Ba2CdOsO6 (space group Fm-3m) | WC | electronic DOS in a window of about ±0.2 eV centered on the Fermi energy: 0.503 states/eV per atom | spin polarization near E_F: 95.51 % | largest single-site spin moment (m_max): 1.033 μB
trigonal MnHgSSe (space group P3m1), pressurized to 0.5 GPa | PBE (remark: doubtful) | electronic DOS in a window of about ±0.2 eV centered on the Fermi energy: 0.044 states/eV per atom | spin polarization near E_F: 42.47 %
TiAl3-type NbGa3 | PBEsol | electronic DOS in a window of about ±0.2 eV centered on the Fermi energy: 0.169 states/eV per atom | average band velocity magnitude at E_F: 3.343 10⁵ m/s
orthorhombic Ti3Nb (space group Imm2) | LDA | electronic DOS in a window of about ±0.2 eV centered on the Fermi energy: 1.339 states/eV per atom | average band velocity magnitude at E_F: 2.585 10⁵ m/s
tetragonal IrCuAl4 (space group P4/mmm) | TPSS | electronic DOS in a window of about ±0.2 eV centered on the Fermi energy: 0.414 states/eV per atom
cubic indium suboxide (In2O) (space group Pn-3m) | LDA | electronic DOS in a window of about ±0.2 eV centered on the Fermi energy: 0.499 states/eV per atom | C11: 84.47 GPa | C12: 54.21 GPa | C44: -9.16 GPa
orthorhombic TaNb3C4 (space group Cmmm), in the TaNb3N4 lattice | PBE | electronic DOS in a window of about ±0.2 eV centered on the Fermi energy: 0.333 states/eV per atom
NaAuCl2 (space group Amm2), at 2 GPa | LDA | electronic DOS in a window of about ±0.2 eV centered on the Fermi energy: 0.092 states/eV per atom
monoclinic Fe7Ni (space group C2/m), uniaxially strained by +1.6% along [100] | PBE | electronic DOS in a window of about ±0.2 eV centered on the Fermi energy: 0.874 states/eV per atom | spin polarization near E_F: -4.24 % | largest single-site spin moment (m_max): 2.526 μB | E_strained − E_unstrained: 2.057 meV per atom | stress along the uniaxial loading direction (positive for tension): 3.812 GPa
orthorhombic YNiGe3 (space group Cmmm), in the YNiSi3 lattice | LAK (remark: doubtful) | electronic DOS in a window of about ±0.2 eV centered on the Fermi energy: 0.229 states/eV per atom
Fe3CoPdNi (space group Cm) | PBEsol | electronic DOS in a window of about ±0.2 eV centered on the Fermi energy: 0.836 states/eV per atom | spin polarization near E_F: -56.56 % | largest single-site spin moment (m_max): 2.688 μB
cubic Rb2PbClF6 (space group Fm-3m), in the Cs2PbClF6 lattice | r²SCAN | electronic DOS in a window of about ±0.2 eV centered on the Fermi energy: 0.946 states/eV per atom
monoclinic PtWSe4 (space group P2/m), in the PtWS4 lattice | rev-vdW-DF2 | electronic DOS in a window of about ±0.2 eV centered on the Fermi energy: 0.612 states/eV per atom
monoclinic Pt4Pd (space group C2/m) | r²SCAN | electronic DOS in a window of about ±0.2 eV centered on the Fermi energy: 1.720 states/eV per atom
hexagonal dihafnium sulfide (Hf2S) (space group P6_3/mmc), (0001) in-plane biaxial strain of -1.6% | SCAN | electronic DOS in a window of about ±0.2 eV centered on the Fermi energy: 0.426 states/eV per atom
orthorhombic SrFe2ZrO6 (space group Imm2), (001) in-plane biaxial strain of +0.5% | PBEsol | electronic DOS in a window of about ±0.2 eV centered on the Fermi energy: 0.534 states/eV per atom | spin polarization near E_F: -75.34 % | largest single-site spin moment (m_max): 2.616 μB | E_strained − E_unstrained: 0.320 meV per atom | average in-plane stress (tensile positive): 1.228 GPa
orthorhombic Co2PtPd (space group Pmmm), (001) in-plane biaxial strain of +0.75% | PBEsol | electronic DOS in a window of about ±0.2 eV centered on the Fermi energy: 1.170 states/eV per atom | average band velocity magnitude at E_F: 3.114 10⁵ m/s | spin polarization near E_F: -68.13 % | largest single-site spin moment (m_max): 1.850 μB | average in-plane stress (tensile positive): 3.321 GPa
tetragonal AuGa3 (space group I4/mmm) | r2SCAN+SOC | electronic DOS in a window of about ±0.2 eV centered on the Fermi energy: 0.376 states/eV per atom | average band velocity magnitude at E_F: 12.87 10⁵ m/s
tetragonal MnFe3 (space group P4/mmm) | LDA | electronic DOS in a window of about ±0.2 eV centered on the Fermi energy: 1.254 states/eV per atom | average band velocity magnitude at E_F: 2.363 10⁵ m/s | spin polarization near E_F: 47.81 % | largest single-site spin moment (m_max): 2.086 μB
orthorhombic Ir3Pt (space group Imm2) | PBE | electronic DOS in a window of about ±0.2 eV centered on the Fermi energy: 1.382 states/eV per atom | average band velocity magnitude at E_F: 3.554 10⁵ m/s
tungsten ditelluride (WTe2), nanosheet, +2% in-plane biaxial strain | PBE | electronic DOS in a window of about ±0.2 eV centered on the Fermi energy: 0.145 states/eV per atom
trigonal Ti2HfCN2 (space group P3m1) | PBEsol | electronic DOS in a window of about ±0.2 eV centered on the Fermi energy: 0.363 states/eV per atom
AlBNSb (space group P3m1) | r2SCAN+rVV10 | electronic DOS in a window of about ±0.2 eV centered on the Fermi energy: 0.241 states/eV per atom
TiNi3Si3Ge (space group Pm) | PBEsol | electronic DOS in a window of about ±0.2 eV centered on the Fermi energy: 0.582 states/eV per atom
TaMoS4 (space group P-6m2), -2% biaxial strain in the (0001) plane | optB88-vdW | electronic DOS in a window of about ±0.2 eV centered on the Fermi energy: 0.391 states/eV per atom
trigonal TaMoSTe3 (space group P3m1), sheared by +2.25% between the [1-100] and [0001] axes | r2SCAN+rVV10 | electronic DOS in a window of about ±0.2 eV centered on the Fermi energy: 0.570 states/eV per atom
germanium-IV, pressurized to 2 GPa | GFN1-xTB (tight binding) | electronic DOS in a window of about ±0.2 eV centered on the Fermi energy: 0.171 states/eV per atom
Ru3Al (space group Immm) | r2SCAN+rVV10 | electronic DOS in a window of about ±0.2 eV centered on the Fermi energy: 0.915 states/eV per atom | average band velocity magnitude at E_F: 3.226 10⁵ m/s
hexagonal Cd4P2Se (space group P-6m2) | LDA | electronic DOS in a window of about ±0.2 eV centered on the Fermi energy: 0.064 states/eV per atom
Bi2Te3-type indium(III) telluride, (0001) in-plane biaxial strain of +1.2% | LDA | electronic DOS in a window of about ±0.2 eV centered on the Fermi energy: 0.299 states/eV per atom
rhombohedral Pb2NI (space group R-3m) | LDA | electronic DOS in a window of about ±0.2 eV centered on the Fermi energy: 0.169 states/eV per atom | average band velocity magnitude at E_F: 4.914 10⁵ m/s | Voigt–Reuss–Hill shear modulus: 20.50 GPa | Young's modulus (Voigt–Reuss–Hill average): 55.32 GPa | C11: 81.38 GPa | C12: 50.64 GPa
rhombohedral HfTi2Nb2N5 (space group R3m), uniaxially strained by +2% along [0001] | PBE | electronic DOS in a window of about ±0.2 eV centered on the Fermi energy: 0.395 states/eV per atom | E_strained − E_unstrained: 4.516 meV per atom | stress along the uniaxial loading direction (positive for tension): 6.861 GPa